Computed values

amorphous SiO2 film surface with an areal OH density of 4.1/nm², reaction C3H9Si* + H2 → C3H10Si + H* at a full inhibitor layer of (diethylamino)trimethylsilane (bound by SiMe3(NEt2) + H* → SiC3H9* + C4H11N; 2.8 per nm²), 1.45 nm² surface unit cell; ωB97M-V//r2SCAN+rVV10 (remark: r2SCAN+rVV10 missed its lab check on layers' densities and losses; one patch of a glass that a learned potential made; the slab has a lower form); transition-state energy relative to the adsorbed state 2.62 eV; ΔE_TS (vs. separated reactants) 2.59 eV; reaction energy from the separated reactants to the adsorbed products 0.84 eV; reaction energy to the fully separated products, referenced to the separated reactants 1.29 eV; gaseous product desorption energy 0.46 eV
gas-phase reaction IrH(PF3)4 → IrH(PF3)3 + PF3; a collision-limit estimate on ωB97M(2)//PBE0-D3(BJ) with Lindemann falloff (remark: not checked against measurements); common logarithm of an upper bound to k in s⁻¹ at 300 °C, N2 bath gas at 100 Pa 4.5